Simulation summary

Formula & Symmetry & Theory & Magnetic moment [μ_B/atom] \\
\hline
NiPdO3 & R-3 & r2SCAN+U & 0.00 \\
Mo2CrRh9 & P4/mmm & r²SCAN & 0.22 \\
sodium trifluoromanganate & R3c & r2SCAN+U & 0.00 \\
Pb2VF8 & C2/m & r2SCAN+U & 0.00 \\
NaPdSnO4 & Imma & r²SCAN & 0.00 \\
CoFe2V3(PO4)6 & P1 & r2SCAN+U & 0.11 \\
RbFeCrS3 & P21/m & r²SCAN & 0.17 \\
OsCl2F2 & Cmmm & r2SCAN+rVV10 & 0.00 \\
K3Ce2AcSe6 & C2/m & r2SCAN+rVV10 & 0.00 \\
Ni5Rh6Ga & Immm & r²SCAN & 0.75 \\
Nb2FePd & P4/mmm & r²SCAN & 0.36 \\
Cd2Re2O7 & Fd-3m & r²SCAN & 0.00 \\
VMoCo6 & P-6m2 & r²SCAN & 0.37 \\
FeIn2Te4 & I-42m & r2SCAN+rVV10 & 0.00 \\
Th6OsCl15 & Im-3m & r2SCAN+rVV10 & 0.05 \\
BaMnC & P4/nmm & r2SCAN+rVV10 & 0.00 \\
CoNiB2 & Amm2 & r²SCAN & 0.00 \\
Fr2NaYbI6 & Fm-3m & r2SCAN+rVV10 & 0.00 \\
Cs2EuF6 & P-3m1 & r²SCAN & 0.56 \\
Li4Mn2Ti3V3O16 & P1 & r2SCAN+U & 0.00 \\
MnPd3Pt3 & R-3 & r²SCAN & 0.00 \\
MgFeTi(PO4)3 & R3c & r2SCAN+U & 0.00 \\
Cr3MnIr12 & P4/mmm & r²SCAN & 0.40 \\
K2MnFeCl6 & I4/m & r2SCAN+U & 0.10 \\
AgRhF7 & Pnma & r²SCAN & 0.00 \\
Heusler UAu2In & - & r²SCAN & 0.00 \\
CuMg2Ta2O8 & C2/c & r²SCAN & 0.08 \\
AgPuSnCl6 & P-31c & r2SCAN+U & 0.56 \\
ScCoRu & Imma & r²SCAN & 0.00 \\
vanadium digermanide & P6_222 & r²SCAN & 0.14 \\
SrEuTe2 & R-3m & r2SCAN+rVV10 & 1.75 \\
SrCuPuO5 & C2/c & r²SCAN & 0.12 \\